B3LYP-D4/C-PCM run on second transition state in the aqueous cleavage of the Si-Si bond of Si(OH)2-Si on an edge of a ten-atom cage cut from silicon and capped with H, as on a (100) face (a cluster model of silicon) by water, 3 further explicit waters, in pure water, direct path with no adduct; at this point: 2 H transfers finished: r(Si–Si_leaving) = 4.095 Å, absolute value of the imaginary frequency = 995 1/cm
r²SCAN+rVV10 run on Si(001)-(2×1) surface terminated with hydrogen except at the reaction site, band of the Si-Cl stretch of Cl bonded to Si (the lower in wavenumber of 2 such; 2 modes per cell) at the reacting site after the step SiH2Cl2(g) → SiH2Cl* + Cl* (at the two atoms of one dimer (bare Si and bare C)), 2.4 nm² cell (remark: not checked against measurements; this method's intensities are noisy on Si and Ge, and weak ones by twofold or more; the product may have lower forms; less sure, as it couples to atoms that were held) finished: IIR per cell (E ⊥ surface) = 17 km/mol
PBE0-D3(BJ)//ωB97X-D3(BJ) run on gas-phase dissociative electron attachment e⁻ + Al(vinyl)Cl → Al(vinyl)⁻ + Cl (remark: not checked against measurements) finished: thermochemical threshold Eth(0 K) = 3.41 eV
B2GP-PLYP-D3(BJ)//ωB97X-D3(BJ) run on gas-phase ion-pair formation e⁻ + Al(EtCp)Me2 → Al(EtCp)Me⁺ + CH3⁻ + e⁻ (remark: not checked against measurements) finished: thermochemical threshold Eth(0 K) = 8.13 eV
DD-PBE0 run on N₂ as a molecular interstitial in an amorphous Ga₂O₃ matrix, mean over sites beside voids, Fermi level at the conduction band minimum, against N2 gas (remark: a learned potential made the glass; not checked against measurements; without dispersion) finished: formation energy at charge 0 = 1.08 eV
rev-vdW-DF2 run on HCN* ⟶ CN* + H* at the Si-terminated (011) facet of PtSi (lattice constants b < a < c) (remark: not checked against measurements) finished: energy of reaction with all species adsorbed separately = -0.39 eV
r²SCAN+rVV10 run on amorphous SiO2 with 4.1 OH per nm², MoCl5 adsorbed on a full inhibitor layer of (tert-butyl)(dimethylamino)dimethylsilane (bound by SiMe2(tBu)(NMe2) + H* → SiC6H15* + C2H7N; 2.1 per nm²), 1.45 nm² cell (remark: not checked against measurements; one patch of a glass that a learned potential made; the slab has a lower form) finished: E_ads of the molecule (negative = bound) = -0.71 eV
r²SCAN-D4//ωB97X-D3(BJ) run on vapor-phase abstraction reaction of Pt(CH₃)₂(CO)₂ with hydrogen atoms producing Pt(CH₂)(CH₃)(CO)₂ and H₂ (remark: the same calculation in ωB97M-V missed its lab check on activation energies) finished: ΔH‡(298 K) relative to separated reactants on the doublet surface = -0.9 kJ mol⁻¹
B2GP-PLYP-D3(BJ)//ωB97X-D3(BJ) run on gas-phase electron-impact dissociative ionization e + HfCl₂(OH) → HfCl(OH)⁺ + Cl + 2e (remark: not checked against measurements) finished: thermochemical threshold Eth(0 K) = 12.19 eV
HISS run on interstitial H near the a-SiO₂/a-InGaZnO₄ interface (model 2), 0.8 Å into the amorphous InGaZnO4 from interface 2, bonded to 1 O at charge +1, bonded to 1 Ga + 1 In at charge -1, Fermi level at the VBM of amorphous InGaZnO4, against H2 molecules (remark: one site in one model; not checked against measurements) finished: formation energy of the defect with charge q = +1 = -3.96 eV
PBEsol + Boltzmann transport with a constant mean free path run on CuTiSi (Pnma, orthorhombic), r2SCAN structure, axes b < a < c (remark: not checked against measurements) finished: orbital contribution to the transverse MR ratio (3-axis avg., B·λ = 100 T·nm) = 1.5 %, orbital contribution to the transverse MR ratio (3-axis avg., B·λ = 1000 T·nm) = 44 %, orbital Δρ/ρ (B ∥ I, three-axis average, Bℓ = 100 T nm) = 0.92 %, orbital Δρ/ρ (B ∥ I, three-axis average, Bℓ = 1000 T nm) = 26 %
PBEsol run on monoclinic P21/c HfO₂ with 12.5% cation-site La doping and 3.12% of O sites vacant for charge compensation, stress-free, one quasi-random Hf28La4O62 cell (remark: not checked against measurements) finished: energy referenced to the polar Pca21 structure = -17.4 meV per formula unit